1. Ti-Co-Al compound TiCo6Al5 in Cmmm, No. 65: GGA-PBEsol bulk elastic modulus 196 GPa